Simulation summary

Task: estimate the PW91 result for CaC2-I (I4/mmm) (-3% uniaxial strain along [110]).
Answer: energy relative to the unstrained cell 5.100 meV/atom and uniaxial stress, positive in tension -3.389 GPa

Q: What does r²SCAN+rVV10 give for AlBN2 (Cm) (biaxial ε∥ = -1%, (001) plane)?
A: The energy relative to the unstrained cell is 3.420 meV/atom and the mean in-plane stress, positive in tension is -5.810 GPa.

Q: What does PET-OMat-S (machine-learned potential) give for cadmium diarsenide (I4_122) (biaxial ε∥ = -1.6%, (001) plane)?
A: The energy relative to the unstrained cell is 1.833 meV/atom and the mean in-plane stress, positive in tension is -0.715 GPa.

Task: estimate the Stillinger-Weber (force field) result for ordered ZnS0.5Te0.5 (P-4m2) (biaxial ε∥ = +2.4%, (001) plane).
Answer: energy relative to the unstrained cell 10.17 meV/atom and mean in-plane stress, positive in tension 2.653 GPa

Q: What does MACE-MPA-0 (machine-learned potential) give for rock-salt tantalum carbide (+2.4% uniaxial strain parallel to [001])?
A: The energy relative to the unstrained cell is 12.09 meV/atom and the uniaxial stress, positive in tension is 14.05 GPa.

Task: estimate the GFN1-xTB (tight binding) result for zinc-blende Sn0.5Ge0.5 (biaxial ε∥ = +3%, (001) plane).
Answer: energy relative to the unstrained cell 10.59 meV/atom and mean in-plane stress, positive in tension 1.966 GPa

Q: What does PBEsol give for AsB2Sb (P-4m2) (biaxial ε∥ = -0.75%, (001) plane)?
A: The energy relative to the unstrained cell is 1.468 meV/atom and the mean in-plane stress, positive in tension is -1.953 GPa.

Q: What does PET-OMat-S (machine-learned potential) give for B2 AlIr (Pm-3m) (biaxial ε∥ = -1.5%, (001) plane)?
A: The energy relative to the unstrained cell is 5.095 meV/atom and the mean in-plane stress, positive in tension is -3.787 GPa.